Simulation summary

The (100) surface of Ag3AsSe4 [Pmn21, orthorhombic] (4.0 Å thin film) was studied in DFT (LDA), where its E_vac − E_VBM equals 5.36 eV.